Simulation summary

We ran r²SCAN+rVV10 on a 2-atom In cluster on bare Si(100), with buckled dimers (p(2×2)) (lowest form found, unreacted with the surface) (remark: this method missed its lab check) and found that its binding energy per atom against isolated adatoms (positive if bound) is 0.42 eV, its energy to detach one atom as an isolated adatom is 0.85 eV and its binding energy per atom against free atoms (positive if bound) is 3.18 eV. When the recoil ejection of AlH from the surface of aluminum (111) (clean starting surface, added hydrogen coverage 10.9 nm⁻²) (AlH launched outward along the surface normal as a whole with 4.123 eV, one trajectory, 3 Al-Al and 3 Al-H bonds to the substrate, Al 1.58 Å under the highest atom, 0.83 nm² surface cell, 0 K) is calculated with r²SCAN molecular dynamics (remark: the fragment may still share charge with the slab where its flight was stopped), the angle of its flight from the normal (as the AlH4 comes clear) is 2 degrees, the kinetic energy of its lateral motion (as the AlH4 comes clear) is 0.00 eV, the kinetic energy of its rotation and vibration (as the AlH4 comes clear) is 0.23 eV, the kinetic energy of the slab (as the AlH4 comes clear) is 0.14 eV and the largest displacement in the slab (as the AlH4 comes clear) is 0.37 Å.